DFT results

We ran PBEsol on silver sulphide (Ag₂S) in #63 (+2.4% biaxial strain in the (100) plane) and found that its lowest optical phonon at the zone centre (negative if imaginary) is 28.07 cm⁻¹.

When an ultrathin sheet of Bi₂GaSbTe₆ (on the lattice of Bi2InSbTe6) is calculated with HSE03, the electron affinity is 4.42 eV.

When Li6CdZn in R-3m is calculated with PBEsol, the density of states within about 0.2 eV of the Fermi level is 0.449 states/eV per atom, the elastic constant C11 is 53.82 GPa, the elastic constant C12 is 22.79 GPa, the elastic constant C13 is 14.77 GPa, the elastic constant C33 is 65.29 GPa and the elastic constant C44 is 6.06 GPa.

We ran rev-vdW-DF2 on NbTaSeTe₃ in #156 and found that its density is 7.912 g/cm³, its mean distance to the nearest neighbour is 2.739 Å, its lattice constant a is 3.614 Å, its lattice constant c is 13.65 Å and its mean distance from the Nb site to its 6 nearest neighbours is 2.717 Å.

When SiPdGe in #157 is calculated with PBE, the energy of formation is -0.09 eV/atom.

When LiNa₂CuSe₂ in #187 (-1% biaxial strain in the (0001) plane) is calculated with PW91, the volume is 20.5 Å³/atom.

When Mn2Co4InAl in R-3m is calculated with WC (remark: doubtful: it includes the strain energy of another functional's geometry), the energy of formation is -0.12 eV/atom.

When hexagonal lanthana in #164 (-4.5% biaxial strain in the (11-20) plane) is calculated with PBEsol (remark: doubtful), the hole mass (harmonic mean over directions) is 1.614 m_e.

We ran PBEsol on Fe3GeS4O in P-6m2 (remark: doubtful: it includes the strain energy of another functional's geometry) and found that its energy of formation is -0.24 eV/atom.

When MgZnPI in #156 (+1.6% biaxial strain in the (0001) plane) is calculated with PET-OMat-S (machine-learned potential), the volume is 30.1 Å³/atom.

We ran PBE on Al2AsSb in R3m (-0.75% biaxial strain in the (0001) plane) and found that its volume is 26.5 Å³/atom.

We ran MACE-MPA-0 (machine-learned potential) on SnSi3C2Ge2 in Pmm2 (+2.4% biaxial strain in the (001) plane, other dimensions held) (remark: doubtful: it relaxed to a cell whose proportions differ from the given one's by over 8%) and found that its energy relative to the unstrained cell is 11.94 meV/atom and its mean in-plane stress, positive in tension is 4.464 GPa.